formula & space group & system & theory & remark & result \\
\hline
GeSc$_{2}$Te$_{4}$ & No. 166 & - & LDA & doubtful: it includes the strain energy of another functional's geometry & E$_{form}$ -0.26 eV atom⁻¹ \\
IrNiGe2 & Pmn21 & -2% biaxial strain in the (001) plane & PBEsol & - & average volume per atom 14.2 Å³/atom \\
LiAsI$_{4}$ & No. 12 & - & PBEsol+D3 & - & lowest zone-center optical phonon frequency (negative if imaginary) 54.60 1/cm \\
3R-GaSe & - & (0001) in-plane biaxial strain of +2% & PBE+D3(BJ) & - & lattice strain Δd/d$_{0}$ of the (0001) planes -1.369 % \\
orthorhombic ZnGeN2 & Pna21 & +4.5% biaxial strain in the (001) plane & PBEsol & - & electron effective mass m* 0.15 m_0 \\
PdPbBi & No. 107 & (001) in-plane biaxial strain of +0.5% & PBE+D3(BJ) & - & average volume per atom 24.1 Å³/atom \\
WMo$_{3}$S$_{6}$Se$_{2}$ & No. 187 & uniaxial [11$\bar{2}$0] strain of +2.25% & PBE+D3(BJ) & - & electron effective mass m* 0.65 m_0 \\
CuP2 & P21/c & +2.4% uniaxial strain along [010], other dimensions held & PBEsol & - & average nearest-neighbor distance ⟨d$_{NN}$⟩ 2.222 Å; shortest Cu–neighbor distance in the first coordination shell 2.253 Å; maximum distance from Cu to its first-shell neighbors 2.447 Å \\